crystal, symmetry, case, theory, remark, surface energy per unit area [J/m2], experiment
osmium cadmium silicide Os4Cd3Si3, C2/m, "(100)-oriented surface, slab thickness = 7.0 Å", GGA-PBEsol, -, 1.5, -
Ag (10-11) surface, R-3m, slab thickness = 12.3 Å, GGA-PBE, doubtful: it includes the strain energy of another functional's geometry, 0.7, Ag (Fm-3m): mean surface energy 1.14 J/m² (crystal-vapour)